First-principles data

| Formula | Case | Functional | Remark | Result |
|---|---|---|---|---|
| tetragonal (P42/nmc) phase of ZrO2 doped with Ba on 6.25% of cation sites, with 3.12% of the O sites vacant for charge compensation | in-plane cell vectors of the polar phase's (111) plane scaled by +2% biaxial strain, own orientation of lowest energy, one special quasi-random Zr30Ba2O62 cell | r2SCAN+rVV10 | the tetragonal cell is distorted, and is tetragonal only on average | effective coordination number of Ba 8.0; mean bond length of Ba 2.657 Å; effective coordination number of Zr 6.5; mean bond length of Zr 2.156 Å; effective coordination number of O 3.3; mean bond length of O 2.160 Å |
| tetragonal (P42/nmc) phase of HfO2 doped with Ba on 3.12% of cation sites, with 1.56% of the O sites vacant for charge compensation | in-plane cell vectors of the polar phase's (001) plane scaled by +1% biaxial strain, own orientation of lowest energy, one special quasi-random Hf31BaO63 cell | r2SCAN+rVV10 | the tetragonal cell is distorted, and is tetragonal only on average | effective coordination number of Ba 8.1; mean bond length of Ba 2.647 Å; effective coordination number of Hf 6.5; mean bond length of Hf 2.134 Å; effective coordination number of O 3.2; mean bond length of O 2.138 Å |
| polar Pca2₁ Hf0.5Zr0.5O2 containing Ba on 6.25% of cation sites together with compensating O-site vacancies on 3.12% of O sites | film orientation (111), +2% biaxial strain, Hf15Zr15Ba2O62 simulation cell, one quasi-random structure | r2SCAN+rVV10 | the polar phase is strongly distorted | effective coordination number of Ba 7.4; mean bond length of Ba 2.645 Å; effective coordination number of Hf 6.5; mean bond length of Hf 2.128 Å; effective coordination number of Zr 6.4; mean bond length of Zr 2.146 Å |
| P42/nmc tetragonal ZrO2 containing 6.25% barium and 6.25% tungsten on the metal sites | zero external stress, random alloy modelled by one Zr28Ba2W2O64 SQS | r2SCAN+rVV10 | the tetragonal cell is distorted, and is tetragonal only on average | effective coordination number of Ba 7.9; mean bond length of Ba 2.560 Å; effective coordination number of Zr 6.5; mean bond length of Zr 2.147 Å; effective coordination number of W 4.6; mean bond length of W 1.857 Å |